- monoclinic ZrO2 (P21/c), Cl on O's site next to Sc on Zr's site, charge +1, spin 1/2, on the O site with 3 Zr at a mean 2.09 Å, about C1 symmetry: r2SCAN on HSE06 geometries (remark: this charge is never the stable one) spin population summed over all Cl atoms 0.13 electrons, spin population summed over all O atoms 0.89 electrons, spin population summed over all Sc atoms -0.01 electrons, spin population summed over all Zr atoms -0.01 electrons
- Ti(N(CH3)2)3Cp adsorbed on Si-terminated C54-TiSi2(111) precovered with 8.8 Cl per nm², surface cell area 1.82 nm²: RPBE//rev-vdW-DF2 (remark: the same calculation in rev-vdW-DF2 missed its lab check on clean surfaces; may include a further rebuilding of the surface) formation energy E$_f$ with respect to Ti(N(CH$_3$)$_2$)3Cp(g) 0.37 eV
- amorphous SiO$_2$ (OH/Si = 1/6, modeled as Si$_{36}$O$_{75}$H$_6$), reaction Si-OH + H2S → Si-SH + H2O of one molecule with one Si-OH bond, scission of one typical 1.62 Å bond, first shell of attacked Si: 4 O, of departing O: 1 H + 1 Si, O-centered angle involving this bond 114°: PBE0-D3(BJ) on r2SCAN+rVV10 geometries (remark: the same calculation in r2SCAN+rVV10 missed its lab check on reaction energies; the glass is a bond-switching model) net reaction energy (zero at infinitely separated molecule and glass, byproduct evolved as free gas, exothermic negative) 0.55 eV
- the gas-phase ion-pair formation e⁻ + SeH(NiPr2) → Se(NiPr2)⁺ + H⁻ + e⁻: CCSD(T)//ωB97X-D3(BJ) (remark: not checked against measurements) reaction threshold energy from thermochemistry at 0 K 9.09 eV
- monoclinic HfO$_2$ (P2$_1$/c, no. 14), $\mathrm{F_{i}}$–$\mathrm{S_{O}}$ center, charge 0, spin 1/2, on the O site with 3 Hf at a mean 2.08 Å, about C1 symmetry, nucleus: S with 3 O at 2.24 to 2.53 Å, 4 Hf at 2.45 to 2.64 Å and 1 F at 2.54 Å, part of the defect and with the most spin: DD-PBE0 on HSE06 geometries (remark: this charge is never the stable one; the isotropic part lacks core polarization) isotropic component of the sulfur-33 hyperfine interaction 23.1 MHz, ³³S anisotropic hf interaction constant b (A$_{parallel}$ = a$_{iso}$ + 2b) 58.6 MHz
- Ni$_2$Si (Pnma, no. 62), aluminum interstitial migration, b is the shortest and c the longest lattice vector: PBEsol on r2SCAN geometries (remark: not checked against measurements) migration energy along [010] 1.31 eV, migration energy in the (100) plane 1.55 eV, migration barrier in all three dimensions 1.68 eV, dissolution energy of Al at the rate-limiting saddle point (reference: bulk aluminum) 4.37 eV
- ferroelectric Pca2_1 HfO$_2$(001) film sandwiched between Mo(110) electrodes under short-circuit conditions, 8 cation planes thick, bcc Mo strained to fit the film, abrupt single-domain model, polarization counted from cubic fluorite, with 1/2 O removed and 1/2 N added for each outermost cation at its top interface, polarized toward the top interface, at the interface that the polarization points toward: r2SCAN+rVV10 (remark: not checked against measurements; the film reconstructed here) maximum O–cation rumpling at the film's termination (positive for O outward) 0.86 Å
- excess Zr atom in non-crystalline TiSi, relaxation started from the biggest holes in the network, averaged over sites: RPBE on r2SCAN geometries (remark: not checked against measurements; a learned potential made the glass) solution energy referenced to bulk Zr -0.49 eV
- the gas-phase dissociative ionization e⁻ + Te(NHMe)(NEtMe) → Te(NHMe)⁺ + NEtMe + 2 e⁻: ωB97M-V//ωB97X-D3(BJ) (remark: not checked against measurements; a ground state's spin is unsure; spin-contaminated) reaction threshold energy from thermochemistry at 0 K 9.53 eV
- decomposition of chemisorbed or physisorbed Al(C$_2$H$_5$)F$_2$ to surface-bound Al(C$_2$H$_5$)F and F on Al/Ru-terminated RuAl(110): r2SCAN+rVV10//rev-vdW-DF2 (remark: the same calculation in rev-vdW-DF2 missed its lab check; the slab's lower magnetic state isn't used; the top lies below the separated reactants or products) activation energy from the adsorbed reactant 0.47 eV, energy of the activated complex relative to the reactant in the gas phase -1.72 eV
- hydroxylated α-cristobalite SiO$_2$(101) (single silanols, 4.9 OH/nm²), band of the O-H stretch of hydrogen-bonded OH bonded to Si (one mode per cell) at the reacting site before the step O-HfCl3* + H2S → O-HfCl2(SH)* + HCl (earlier: HfCl4 binds at O-H and loses Cl as HCl), cell area 1.6 nm²: rev-vdW-DF2 (remark: such values missed their lab check in r2SCAN+rVV10) harmonic wavenumber 3487 cm-1
- clean hexagonal La$_2$O$_3$(0001), ordered monolayer of the sulfonic acid C12H26O3S (R-SO3H → RSO3* + H*, R = dodecyl, H* on a surface anion), molecular coverage 4.99 nm⁻², 2 per periodic cell: BEEF-vdW on rev-vdW-DF2 geometries (remark: this kind of calculation missed its lab check; such changes were mostly too negative; includes a rearrangement of the surface) coating-induced vacuum level shift without band bending -1.15 eV
- alpha-Al$_2$O$_3$, $\mathrm{Mg_{Al}}$–$\mathrm{Mg_{Al}}$ center, charge 0, spin 1, about Ci symmetry, nucleus: O with 4 Al at 1.85 to 2.00 Å, 2.62 Å from the atom with the most spin, mean of 2 alike: DFT-HSE06 ¹⁷O hyperfine coupling (A$_{xx}$ + A$_{yy}$ + A$_{zz}$)/3 -0.70 MHz, anisotropic ¹⁷O hyperfine coupling constant b (A∥ = a + 2b) -2.62 MHz, C$_Q$(¹⁷O) 2.18 MHz, η$_{EFG}$ 0.57, site spin magnetisation (Voronoi-cell integration) 0.026 electrons, PAW-sphere p spin population of the atom 0.025 electrons
- the reaction SiH3CH3* → SiH2CH3* + H* on Si-terminated Mo5Si3(110): rev-vdW-DF2 (remark: not checked against measurements) Δ$_r$E for separately adsorbed species -0.69 eV
- transition state of the gas-phase reaction MoH2Cp2 + Si(NH2)4 → MoH(NHSi(NH2)3)Cp2 + H2, singlet path; second reactant: a molecular model of an amino group; surface modeled: silicon nitride: ωB97X-D3(BJ) distance between the Mo and H atoms of the bond being broken 2.44 Å, Mayer bond index of the breaking Mo···H bond 0.79, distance between the H and N atoms of the bond being broken 1.07 Å, Mayer bond index of the breaking H···N bond 0.76, length of the developing molybdenum–nitrogen bond 2.22 Å, MBO(Mo···N) for the bond being formed 0.47
- β-Si$_3$N$_4$ (P6$_3$/m, no. 176), $\mathrm{Fe_{i}}$ center, charge state 0, 2 unpaired spins, defect concentration 1e20 cm⁻³, isotropic average: r2SCAN + T-matrix and Boltzmann transport (remark: this method missed its lab check; leaves out scattering by the defect's spin or reorientation; may not be converged in the phonon mesh; this method makes the pure crystal's conductivity far too high; a defect's relative effect may be much too large; rough, as an atom is too loosely held to be harmonic) reduction in lattice thermal conductivity at 300 K 40 %
- an O vacancy near the interface of amorphous ZrO2 on amorphous Al2O3, 1.9 Å into the amorphous Al2O3 from interface 1, total charge +2, reaction: H in the O vacancy + H on a nearby anion → the vacancy + H2: DFT-HSE06 (remark: one path at one site in one model; an end point may not be fully relaxed; the reactants have a lower arrangement; the products have a lower arrangement; not checked against measurements) total-energy change from initial to final state 0.13 eV
- a-In-Ga-O (cation ratio In:Ga = 2:1), O atom (bonded to 3 In; 3.87 Å from the defect) at an O vacancy (charge +2; the missing O was bonded to 2 In and 1 Ga; nearest metals Ga at 2.6 Å, In at 2.6 Å, In at 2.8 Å, In at 3.2 Å and In at 3.4 Å): HSE06 on r2SCAN geometries (remark: such values missed their lab check; a learned potential made the glass; includes a lasting rearrangement of the glass) NQCC C_Q for ¹⁷O 6.40 MHz
- amorphous InGaZnO4 with 6.9 OH per nm², band of the bend of OH bonded to Ga and In (the highest in wavenumber of 3 such; one mode per cell) at the reacting site after the step O-H* + O-AlCl2* → (O)2AlCl* + HCl (earlier: AlCl3 monomer binds at O-H and loses Cl as HCl), 1.2 nm² cell: DFT-PBEsol (remark: not checked against measurements; one small patch, and a learned potential made the glass; other bonds also changed, which the equation doesn't show; the product may have lower forms) IR intensity per cell with the field normal to the surface 1.5 km/mol
- fluorinated wurtzite ZnO(10-10), with 11.9 F per nm², C atom (bonded to 2 H, C and S) of intact adsorbed EtSH, coverage 0.75 per nm²: PBEsol ΔSCF on r2SCAN+rVV10 geometries (remark: not checked against measurements; the surface is metastable, as it has a lower form; a bond of the surface opens) C 1s binding energy shift referenced to C bonded to 2 H, C and S in gaseous ethanethiol 0.63 eV
- Ga$_2$O$_3$ in the amorphous state, O atom (bonded to 3 Ga; 3.35 Å from the defect) at interstitial H (charge +1; as a hydroxyl; nearest metals Ga at 2.4 Å, Ga at 2.5 Å, Ga at 2.5 Å, Ga at 2.6 Å and Ga at 3.0 Å): DFT-r2SCAN (remark: not checked against measurements; a learned potential made the glass; without the cell's charged background, about 0.2 eV higher per unit of positive charge; with the core hole its sign may differ) initial-state O 1s core-level binding energy shift relative to the O average in the defect-free film 0.13 eV, ΔE$_B$(O 1s, initial state) with respect to the same site in the defect-free cell 0.06 eV
- uncovered (110) face of molybdenum, C atom (bonded to 2 H, N and C; one of 4 alike) of intact adsorbed Hf(NEtMe)4, adsorbed at a surface density of 0.65 × 10¹⁴ per cm²: r2SCAN ΔSCF on r2SCAN+rVV10 geometries (remark: not checked against measurements) core-level C 1s binding-energy shift (relative to C bonded to 2 H, N and C in gaseous Hf(NEtMe)4, after adding the adsorbate-free surface's work function) -0.56 eV, initial-state part of the C 1s shift (relative to C bonded to 2 H, N and C in gaseous Hf(NEtMe)4, after adding the adsorbate-free surface's work function) 1.92 eV, final-state (screening) part of the C 1s shift (relative to C bonded to 2 H, N and C in gaseous Hf(NEtMe)4, after adding the adsorbate-free surface's work function) -2.48 eV
- cubic SrTiO$_3$ (Pm-3m) doped with Mo on 6.25% of the Ti sites (1.0×10²¹ cm⁻³), periodic array of neutral dopants, at the undoped r2SCAN lattice, site symmetry m-3m: DFT-r2SCAN (remark: not checked against measurements; another form is close in energy, and other methods may prefer it) calculated ΔE$_g$ from dopant-induced strain only -0.009 eV
- amorphous In-Ga oxide (In:Ga = 1:1), In atom (neighbours O at 2.12, 2.15, 2.20 and 2.23 Å; H at 1.85 Å; nearest metal In at 3.30 Å; 1.85 Å from the defect) at an O vacancy holding one H (charge +1; as H on metal; the missing O was bonded to 2 In and 2 Ga; nearest metals Ga at 2.1 Å, In at 2.2 Å, Ga at 2.4 Å, In at 2.9 Å and In at 3.4 Å): HSE06 on r2SCAN geometries (remark: such values missed their lab check, which had only other elements; a learned potential made the glass; the structure isn't a minimum in HSE06) indium-115 quadrupolar coupling C_Q 222 MHz, quadrupolar asymmetry 0.48
- amorphous GeS2, reaction Ge-S + H2S → Ge-SH + H-S of one molecule with one Ge-S bond, at one 2.14 Å bond picked for a low transition state, with the attacked Ge bonded to 3 S, and the leaving S to 2 Ge at an angle of 100° to the bond: PBE0-D3(BJ) on r2SCAN+rVV10 geometries (remark: barely checked against measurements; a learned potential made the glass; probably about 0.2 eV too low, to judge by coupled cluster on molecules; the attacked bond doesn't fully break) transition state energy E$_{TS}$ (referenced to the free gas and pristine glass) -0.31 eV, barrier to reaction from the molecule's energetically most favourable state beside the bond 0.91 eV
- substitutional H atom in the top layer of W(100), H sitting off-center within the vacancy, E$_f$ of the vacancy included: rev-vdW-DF2 (remark: this method missed its lab check on pure metals; metastable, as the impurity lies lower away from the site) E$_{sub}$(H_W), references ½ H$_2$ gas and solid W -0.13 eV, ΔE$_{seg}$ (this site minus the equivalent site at 4.6 Å depth) -3.53 eV
- a-In–Ga–Zn–O with cation ratio In:Ga:Zn = 2:3:1, O atom (neighbours Ga at 1.85 Å (which has 4 O), Ga at 1.88 Å (4 O), Ga at 2.00 Å (5 O)), quenched, defect-free, sample ID 6, 1 eV broadening applied, energy calibrant: measured ZnO peak: r2SCAN with half a core hole (remark: such values missed their lab check; a learned potential made the glass) O K-edge XANES onset energy at σ = 0.25 Mb 532.82 eV, O K-edge XAS centroid (528–548 eV) 539.08 eV, oxygen K-shell absorption peak energy E$_p$ (only peak) 538.2 eV
- amorphous-phase Ni$_{30}$Al$_{45}$N$_{25}$, quenched from the melt: DFT-PBEsol (remark: its elements have begun to separate, so it may depend on the cell's size; not fully relaxed; a learned potential made the glass) shortest N–N nearest-neighbor distance 2.62 Å, minimum N–Ni nearest-neighbour separation 1.83 Å, minimum N–Al nearest-neighbour separation 1.80 Å, shortest Ni–Ni nearest-neighbor distance 2.25 Å, minimum Ni–Al nearest-neighbour separation 2.24 Å, shortest Al–Al nearest-neighbor distance 2.49 Å
- third transition state in the aqueous cleavage of the Si-N bond of SiH(OH)2-NHSiH3 (a cluster model of silicon nitride) by F⁻ with NH4⁺, 3 further explicit waters, etchant at 1 mol/L, its parts already together, associative path; at this point: Si-N breaks and H transfer: ωB97M-V/SMD//B3LYP-D4 Si–N(leaving group) Wiberg bond index 0.34, partial charge on the central Si from IAO population analysis 1.64 e, q$_{IAO}$(leaving N) -0.94 e
- monolayer of MoS2, then modified (added Cl: 2.9 per nm²), recoil ejection of Cl from the surface, kick along the outward normal to the Cl atom, which has 2 Cl-Mo bonds to the surface and lies 4.29 Å below the highest atom, 1.40 nm² cell at 0 K, one trajectory after a recoil of 4.789 eV: r2SCAN molecular dynamics mag. moment on the Cl (atomic spheres, 125.3 fs) 0.40 μB, mag. moment on the Cl (atomic spheres, 159.27 fs) 0.50 μB, mag. moment on the Cl (atomic spheres, 193.25 fs) 0.56 μB, mag. moment on the Cl (atomic spheres, 227.22 fs) 0.60 μB, mag. moment on the Cl (atomic spheres, 265.44 fs) 0.59 μB, mag. moment on the Cl (atomic spheres, 307.9 fs) 0.57 μB
- uncovered (111) face of rhodium, O atom (bonded to C; O-C 1.15 Å; one of 2 alike) of intact adsorbed dicobalt hexacarbonyl tert-butylacetylene, adsorbed at a surface density of 1.01 × 10¹⁴ per cm²: r2SCAN on r2SCAN+rVV10 geometries (remark: partly dissociated, with a bond stretched by over 18%; at best metastable, as a reacted form is lower; a charge-transfer final state, so the main line may lie higher) Bader charge on O in the core-hole state, including the charge of the hole -0.71 e, Bader electrons gained by the adsorbate upon core-hole creation (overestimates the charge transfer) 0.95
- interfacial Fe in the Mo(110)/Ti-TiN(111) coincidence interface (Ti-terminated TiN), areal solute density 1/0.98 nm⁻², commensurate 14:13 surface cells, θ = 0.8°, ε(TiN) = 0.2%, -2.7%: DFT-PBEsol (remark: the same calculation in r2SCAN missed its lab check; an idealized interface, with no sites tried inside the TiN) Rice-Wang embrittlement energy per solute atom, signed negative for embrittlers and positive for cohesion enhancers, solute ending up on the TiN fracture surface 0.67 eV